r2SCAN predicts that a Ga atom (with a share of the trapped electrons; neighbours O at 1.87, 1.89 and 1.93 Å; nearest metal In at 2.67 Å; 3.57 Å from the defect) at interstitial H (charge -1; as a hydroxyl; nearest metals Ga at 2.4 Å, In at 2.5 Å, Zn at 2.6 Å, In at 2.6 Å and Ga at 3.5 Å) in amorphous InGaZnO4 quenched at 3 K/ps (remark: such values missed their lab check; a learned potential made the glass; metals trap two of the electrons, and in HSE06 such forms are almost never as stable as charge +1; includes a lasting rearrangement of the glass) has a quadrupole coupling C_Q of ⁷¹Ga of 15.6 MHz and a field-gradient asymmetry η of 0.64.